Simulation summary

When the reaction O-H* + MoO2Cl2 → O-MoO2Cl* + HCl at a full inhibitor layer of benzotriazole (bound by benzotriazole + OH* → C6H4N3* + H2O; 2.1 per nm²), less one molecule per cell, on a-SiO$_2$ slab with 4.1 surface OH per nm² (1.45 nm² cell) is calculated with r2SCAN+rVV10 (remark: not checked against measurements; one patch of a glass that a learned potential made; the reference layer relaxed to a lower form; the slab has a lower form), the apparent activation energy relative to the separated reactants is 0.23 eV, the transition-state energy relative to the adsorbed state is 1.08 eV, the reaction energy from the separated reactants to the adsorbed products is -0.04 eV and the reaction energy including product desorption, relative to the separated reactants is 0.30 eV.
We ran rev-vdW-DF2//r2SCAN+rVV10 on the reaction N-[C4H8O]* + RuCp2 → N-Ru(C5H5)* + [C4H8O]C5H5* (RuCp2 = bis(cyclopentadienyl)ruthenium) at a full inhibitor layer of butanal (bound by butanal → C4H8O*; 0.9 per nm²) on amorphous Si$_3$N$_4$ surface with 4.3 NH$_2$ nm⁻² and 4.3 NH nm⁻² (1.16 nm² cell) (remark: not checked against measurements; a higher saddle may lie on the way; from a constrained structure, not a true saddle; its edge-sharing tetrahedra may be unusually reactive; one patch of a glass that a learned potential made; the slab has a lower form) and found that its apparent activation energy relative to the separated reactants is 2.94 eV and its transition-state energy relative to the adsorbed state is 3.74 eV.
We ran optB88-vdW//r2SCAN+rVV10 on the reaction C2H5O* + H2O → EtOH + OH* at a full inhibitor layer of ethanol (bound by EtOH → C2H5O* + ½ H2; 5.7 per nm²) on bare Ru(0001) (1.57 nm² cell) (remark: r2SCAN+rVV10 missed its lab check on layers' densities and losses; a barrierless path may exist) and found that its apparent activation energy relative to the separated reactants is -0.29 eV.
When the reaction [C4H9N]H* + Hf(NMe2)4 → [C4H9N]Hf(NMe2)3* + HNMe2 (Hf(NMe2)4 = tetrakis(dimethylamido)hafnium) at a full inhibitor layer of butylamine (bound by BuNH2 → C4H10N* + ½ H2; 6.1 per nm²), less one molecule per cell, on clean W(110) surface (1.48 nm² cell) is calculated with optB88-vdW//r2SCAN+rVV10 (remark: not checked against measurements; from a constrained structure, not a true saddle), the apparent activation energy relative to the separated reactants is 6.63 eV and the transition-state energy relative to the adsorbed state is 7.46 eV.
When the reaction Mo(MeCp)(CO)2(NO) → Mo(MeCp)(CO)(NO)* + CO (Mo(MeCp)(CO)2(NO) = dicarbonyl(methylcyclopentadienyl)(nitrosyl)molybdenum) at a full inhibitor layer of bis(dimethylamino)dimethylsilane (bound by SiMe2(NMe2)2 + H* → SiC4H12N* + C2H7N; 1.8 per nm²) on a-Al$_2$O$_3$ slab with 7.2 surface OH per nm² (1.11 nm² cell) is calculated with HSE06-D3(BJ)//r2SCAN+rVV10 (remark: not checked against measurements; an unconfirmed saddle; one patch of a glass that a learned potential made; the slab has a lower form), the apparent activation energy relative to the separated reactants is 1.43 eV, the transition-state energy relative to the adsorbed state is 2.10 eV and the inhibitor-induced shift in transition-state energy (inhibited minus uninhibited surface, each at its best site) is 1.30 eV.
When the reaction HfCl4 → HfCl3* + Cl* at a full inhibitor layer of acetic acid (bound by AcOH + OH* → C2H3O2* + H2O; 6.7 per nm²) on a-HfO$_2$ slab with 6.7 surface OH per nm² (1.19 nm² cell) is calculated with optB88-vdW//r2SCAN+rVV10 (remark: not checked against measurements; from a constrained structure, not a true saddle; one patch of a glass that a learned potential made; other bonds change too), the apparent activation energy relative to the separated reactants is 2.93 eV, the transition-state energy relative to the adsorbed state is 4.49 eV and the inhibitor-induced shift in transition-state energy (inhibited minus uninhibited surface, each at its best site) is 4.93 eV.